DFT results

At the PBE level, Pt3NiGe2Si2 in Pm (remark: doubtful: it includes the strain energy of another functional's geometry) shows a ΔE_f of -0.5 eV per atom.

According to MACE-MPA-0 (machine-learned potential), tetragonal ordered Sn₀.₂Ge₀.₈S in No. 139 has a ΔE_f of -0.2 eV per atom.

According to PBE, rhombohedral Y₂Sc₄AlN₇ in No. 160 has a ΔE_f of -1.7 eV per atom.

At the PBE+D3(BJ) level, monoclinic VSn₂NbSe₈ in No. 10 shows a ΔE_f of -0.5 eV per atom.

At the MACE-MPA-0 (machine-learned potential) level, Sr2ZrSnO6 in P4mm shows a ΔE_f of -2.8 eV per atom.

According to PBE, InGa2N2Sb in Imm2 has a ΔE_f of 0.0 eV per atom.

According to LDA, AuBiF4 in Cmmm (remark: doubtful: it includes the strain energy of another functional's geometry) has a ΔE_f of -1.6 eV per atom.

According to SCAN, rhombohedral ordered PdAl₀.₇₅Ga₀.₂₅ in No. 146 (remark: doubtful: it includes the strain energy of another functional's geometry) has a ΔE_f of -1.0 eV per atom.

At the PET-OMat-S (machine-learned potential) level, trigonal AuPd₃In₄ in No. 156 shows a ΔE_f of -0.2 eV per atom.

According to PBEsol, orthorhombic VRu₂TaO₈ in No. 35 has a ΔE_f of -2.0 eV per atom.

At the LDA level, tetragonal ordered Ta₀.₅Nb₀.₅Co₃ in No. 123 shows a ΔE_f of -0.3 eV per atom.

According to PBE, orthorhombic SnGe₂SiO₈ in No. 47 has a ΔE_f of -1.8 eV per atom.